Calculated properties

Formula; Symmetry; System; Theory; Remark; Result
amorphous InGaZnO4 with 6.9 OH per nm²; -; band of the O-H stretch of hydrogen-bonded OH bonded to Ga and In (one mode per cell) at the reacting site before the step O-H* + WF6 → O-WF5* + HF, 1.2 nm² cell; r2SCAN+rVV10; "not checked against measurements; one small patch, and a learned potential made the glass"; IR intensity per cell with the field normal to the surface 9.2 km/mol
4H-SiC; -; Be-on-Si substitution adjacent to a P-on-Si substitution, 4H polytype, charge 0, spin 1/2, on the hexagonal site of Si and the quasi-cubic site of Si, about C1 symmetry, nucleus: Si with 4 C at 1.86 to 1.90 Å, 1.86 Å from the atom with the most spin, the 3rd highest in isotropic coupling's size of 3 such; DD-PBE0 on HSE06 geometries; -; site spin magnetisation (Voronoi-cell integration) 0.004 electrons
clean platinum (111) surface; -; ordered monolayer of the phosphonic acid C11H26NO3P (R-PO(OH)2 → RPO3H* + ½ H2, R = 11-aminoundecyl), surface density 5 molecules per nm², 1 in each cell; rev-vdW-DF2; not checked against measurements; substrate work function before coating 5.98 eV
Ni2Si; Pnma; B at a vacancy trap on the Ni sublattice, the lowest of the inequivalent Ni sites, B next to 8 Ni, one Si atom moved from its own site to a site of Ni, including the vacancy's formation, B taken from α-rhombohedral B, removed Ni referred to the pure element; PBEsol on rescaled r2SCAN geometries; not checked against measurements; heat of solution without zero-point correction 2.52 eV